Computed values

We ran r2SCAN molecular dynamics on the recoil ejection of W from the surface of initially bare W(110), then modified (added O: 4.7 per nm²) (kick along the outward normal to the W atom, which has 10 W-W and 2 W-O bonds to the surface and lies 1.15 Å below the highest atom, 0.85 nm² cell at 0 K, one trajectory after a recoil of 12.58 eV) and found that its elevation of W relative to its starting height at an elapsed time of 15.43 fs is 0.54 Å, its elevation of W relative to its starting height at an elapsed time of 32.27 fs is 1.08 Å, its elevation of W relative to its starting height at an elapsed time of 47.24 fs is 1.52 Å, its elevation of W relative to its starting height at an elapsed time of 68.24 fs is 2.07 Å, its elevation of W relative to its starting height at an elapsed time of 89.24 fs is 2.54 Å and its elevation of W relative to its starting height at an elapsed time of 116.24 fs is 3.04 Å.